{"compound": "C2NbTa", "system": "slab cut parallel to the (110) plane, slab thickness ca. 11 Å, Miller indices {100} in the underlying cubic lattice, W substitution at the outermost Nb positions", "method": "DFT-PBEsol", "work function [eV]": 4.0}
{"compound": "IrNiGeSi", "space_group": "Pmm2", "system": "(110) surface, 6.8 Å film", "method": "DFT (r2SCAN)", "work function [eV]": 4.7}
{"compound": "η-AuSn4", "space_group": "#68", "system": "(001) slab, film thickness 9.8 Å", "method": "DFT-PBE", "work function [eV]": 4.3}
{"compound": "HfN", "space_group": "#194", "system": "(10-10) slab, film thickness 5.4 Å", "method": "DFT-PBE", "work function [eV]": 3.8, "experimental value": "HfN (Fm-3m): work function = 3.7 eV"}
{"compound": "N4NbTi3", "space_group": "#139", "system": "(100) slab, film thickness 10.7 Å", "method": "DFT-PBE", "work function [eV]": 3.0}
{"compound": "Cu2Si2Th", "space_group": "#139", "system": "(100) slab, film thickness 8.2 Å", "method": "DFT (r2SCAN)", "work function [eV]": 4.1}
{"compound": "HfNZr", "space_group": "#65", "system": "(010) slab, film thickness 7.7 Å", "method": "DFT-PBE", "work function [eV]": 3.3}
{"compound": "AuAg3", "system": "(0001) film, about 10 Å thick, with In for the outermost Ag", "method": "DFT-PBEsol", "work function [eV]": 4.2}
{"compound": "CoFe3NiPt", "space_group": "#156", "system": "(11-20) slab, film thickness 6.0 Å", "method": "DFT (LDA)", "work function [eV]": 5.3}
{"compound": "MoPt", "system": "slab cut parallel to the (100) plane, thickness ≈ 11 Å, indexed as {0001} in the underlying hexagonal cell, Co substituted for the outermost Mo", "method": "DFT-PBE", "work function [eV]": 4.8}
{"compound": "LaTe2", "space_group": "#28", "system": "(100) slab, film thickness 15.8 Å", "method": "MS2", "work function [eV]": 4.4}
{"compound": "CrPtTe2", "space_group": "#164", "system": "(11-20) slab, film thickness 8.4 Å", "method": "DFT-PBE", "work function [eV]": 4.6}